r²SCAN with HSE06 band edges run on BaSi₆/Si(001) Schottky contact, with segregated Be (remark: this method failed its lab check) finished: E_c − E_F at the interface = 0.52 eV, E_F − E_v at the interface = 0.60 eV